First-principles data

With hybrid DFT (HSE06), we obtain for fluorine at the oxygen position in AlO$_{6}$SbSn (P$\bar{3}$1c) a (1+/0) donor level above the valence band of 3.53 eV and a (1+/0) donor level below the conduction band of 0.03 eV.
With hybrid DFT (HSE06), we obtain for lithium at the zinc position in CdMg$_{6}$O$_{8}$Zn (P4/mmm) a (0/1−) acceptor level above the valence band of 0.04 eV and a (0/1−) acceptor level below the conduction band of 2.92 eV.
Calculations on hydrogen in an interstitial position in F$_{7}$SnY (P2$_{1}$/c) with r²SCAN with HSE06 band edges yield a (1+/1−) transition level above the valence band of 5.68 eV and a (1+/1−) transition level below the conduction band of 1.99 eV.
With hybrid DFT (HSE06), we obtain for strontium on the yttrium site in Al$_{4}$O$_{15}$Sr$_{6}$Y$_{2}$ (C2) a (1+/1−) transition level above the valence band of 0.96 eV and a (1+/1−) transition level below the conduction band of 4.76 eV.